DFT results

Formula & Symmetry & System & Theory & Remark & Result \\
\hline
Pd4AuCuSn2 & Pmmm & -1.5% biaxial strain in the (001) plane & PET-OMat-S (machine-learned potential) & - & lowest optical phonon at the zone centre (negative if imaginary) 46.39 cm⁻¹ \\
SiSeS & P-4m2, tetragonal & on the lattice of GeSeS & r²SCAN+D3(BJ) & - & calculated band gap 0.84 eV \\
Zn2SiSe4 & Fd-3m, cubic & - & LDA & - & bulk modulus 84 GPa \\
In5AlP3Sb3 & Amm2 & +0.8% uniaxial strain along [010] & HSE06 & - & calculated band gap 0.00 eV \\
CaCu6As2 & P4/mmm, tetragonal & - & SevenNet-0 (machine-learned potential) & - & volume 16.0 Å³/atom \\
Cu2CdSiTe4 & Aem2 & - & LDA & doubtful: the gap is so narrow that the bands may be crossed or inverted & calculated band gap 0.10 eV \\
Cr5Al2CN2 & R-3m, rhombohedral & no spin & GAM & - & calculated band gap 0.00 eV \\
Nb6Ni7 & R-3m & - & r2SCAN & - & lattice constant a 4.845 Å; lattice constant c 26.23 Å; density 9.046 g/cm³; mean distance to the nearest neighbour 2.527 Å \\
Sr2LaWO6 & C2/m, monoclinic & +1% biaxial strain in the (001) plane & AM05 & - & density of states within about 0.2 eV of the Fermi level 0.418 states/eV per atom \\
Sc3Ni & Cmcm, orthorhombic & -4.5% biaxial strain in the (001) plane & r2SCAN & - & density of states within about 0.2 eV of the Fermi level 1.113 states/eV per atom; energy relative to the unstrained cell 33.33 meV/atom; mean in-plane stress, positive in tension -5.735 GPa \\
Ba2SbVN4 & P4mm, tetragonal & - & PBEsol & - & density of states within about 0.2 eV of the Fermi level 0.261 states/eV per atom \\
PtFePdNi & P2/m, monoclinic & - & HISS & - & calculated band gap 0.00 eV \\